First-principles data

Within PBE, a (110)-oriented slab of aluminium arsenide (AlAs) (approximately 12 Å thick, with P on the outermost As sites) is found to have an ionisation energy of 5.31 eV.
Within LAK, Zn_Ge in C40 tantalum digermanide (16.7% Zn-doped) is found to have an electronic DOS in a window of about ±0.4 eV centered on the Fermi energy of 0.273 states/eV per atom.
Within r²SCAN+D3(BJ), a freestanding sheet of ordered Hf0.5Ti0.5SSe [No. 10] (thickness of 3 layers) is found to have an ionisation energy of 5.87 eV.
Within PBE, neutral V_O (site 1 of 2) in disodium carbonate (Na2CO3) [No. 2] (36-atom supercell) is found to have an average outward breathing displacement of the defect's nearest neighbours of -0.230 Å and a largest atomic shift in the host crystal of 0.426 Å.
CoAs2 [P21/c] was studied in PET-OMat-S (machine-learned potential), where its ΔH_f equals -0.31 eV atom⁻¹. As measured, CoAs2 (P21/c) has a formation enthalpy of -92.1 kJ/mol.
In substituting for Mg in MgZnO2 [P3m1] (under -1.5% of biaxial strain in the (0001) plane, 1 in 9) was studied in LDA (remark: doubtful: it includes the strain energy of another functional's geometry), where its substitution energy equals 3.80 eV.
Sc5InN6 [C2/m] was studied in PBEsol, where its theoretical E_gap equals 0.46 eV.
Within PBE+D3(BJ), I_S (next to 3 Mo) in TiMoS4 [No. 187] (1 out of 16) is found to have a substitution energy of 1.05 eV.